HSE predicts that a pair made of H at an interstitial site and an Al-on-Hf substitution in o-hafnium(IV) oxide [Pca2$_{1}$] (charge -1, spin 1/2, about C1 symmetry, nucleus: Hf with 7 O at 2.05 to 2.23 Å, 3.44 Å from the atom with the most spin) (remark: hardly checked against measurements for such a metal; this charge is never the stable one; the electron may be partly the host's own; the orbital term is left out, and may be large; the isotropic part lacks core polarization) has an isotropic hyperfine coupling constant of ¹⁷⁷Hf of 31.4 MHz and a ¹⁷⁷Hf anisotropic hyperfine parameter b (A∥ = a + 2b) of -0.91 MHz.